Simulation summary

Q: What does r2SCAN, harmonic give for NaAcPo2 (R-3m) (element: Na)?
A: The one-dimensional root-mean-square displacement of sodium at 298 K from r2SCAN is 0.187 angstrom.

Task: estimate the r2SCAN, harmonic result for rhombohedral NaLaSe2 (R-3m, no. 166) (element: Na).
Answer: one-dimensional root-mean-square displacement of sodium at 298 K from r2SCAN 0.155 angstrom